Computed values

Formula & Space group & Case & Method & Remark & Result \\
\hline
Y₃Si₅/BeTe (110) & - & - & r2SCAN with HSE06 band edges & this method failed a lab check: a barrier's change between two contacts on one III–V crystal; this method failed a lab check: a barrier's change between two nitrides or other such compounds on Si or Ge & n-type Schottky barrier 1.86 eV; p-type Schottky barrier 0.549 eV \\
film of W (110) on MgGa₂O₄ (001) & - & - & r2SCAN+rVV10 with HSE06 band edges & - & n-type Schottky barrier 1.09 eV \\
β-Ga₁.₅Al₀.₅O₃–β-AlGa₀.₇₅In₀.₂₅O₃ heterointerface, strained to β-Ga₂O₃ (2̄01) & - & - & a dielectric-dependent hybrid + spin-orbit coupling & this method failed a lab check: barrier for holes & valence band offset ΔE_v (positive if lower in β-AlGa0.75In0.25O3) 0.0242 eV \\
R-3c ZnCO3(10-14) on R-3c InBO3(10-14) & - & - & r2SCAN+rVV10 & - & W_sep 1.86 J/m2; d_min (film–substrate) 2.00 Å; interface dipole 0.0527 eV \\
tetragonal CrO₂ (100)/cubic TbHg (110) & - & - & r2SCAN+rVV10 & - & W_sep 3.95 J/m2; d_min (film–substrate) 2.11 Å; work function of CrO₂ minus that of TbHg 2.61 eV \\
P-31m Ta2N(10-10) on Cmc21 Si2N2O(100), fit 2 & - & - & r2SCAN+rVV10 & - & d_min (film–substrate) 2.06 Å \\
α-Pt₂Si (101)/rock-salt CdO (100), coincidence cell 2 & - & - & r2SCAN+rVV10 & this method failed a lab check: work of separation & W_sep 1.42 J/m2 \\
Fm-3m Ni(111) on Fm-3m NaBr(100) & - & - & r2SCAN+rVV10 with HSE06 band edges & this method failed a lab check: a barrier's change between two metals on one substrate & n-type Schottky barrier 1.80 eV; p-type Schottky barrier 3.53 eV \\
BaCuAlSi₂S₇ & #144 & - & r²SCAN & - & computed min. direct gap 1.85 eV \\
rhombohedral KLaO₂ (0001)/orthorhombic Sr₂SnS₄ (010) & - & - & r2SCAN+rVV10 & - & W_sep 0.997 J/m2; d_min (film–substrate) 2.44 Å; interface dipole -2.04 eV \\
rock-salt LiF (100)/cubic LaAlO₃ (110) & - & - & r2SCAN+rVV10 & - & W_sep 0.551 J/m2; d_min (film–substrate) 1.90 Å; interface dipole -0.801 eV \\
monoclinic ZrSe₃ (001)/rhombohedral IrF₃ (011̄2) & - & - & r2SCAN+rVV10 & - & W_sep 0.699 J/m2; d_min (film–substrate) 2.46 Å; interface dipole -2.70 eV \\
K2BaCaNb2O8 & P-3m1 & (01-12) surface & r²SCAN & - & surface energy σ 0.6 J/m2 \\
fcc Al (111)/hexagonal CuI (112̄0) & - & - & r2SCAN+rVV10 & - & d_min (film–substrate) 2.46 Å; interface dipole -0.285 eV \\
fcc Al (111)/cubic BaF₂ (111) & - & - & r2SCAN+rVV10 & - & d_min (film–substrate) 1.85 Å; interface dipole 1.76 eV \\
cubic InP (110)/tetragonal MgH₂ (101), coincidence cell 2 & - & - & r2SCAN+rVV10 & - & W_sep 0.780 J/m2; d_min (film–substrate) 1.82 Å; interface dipole 0.726 eV \\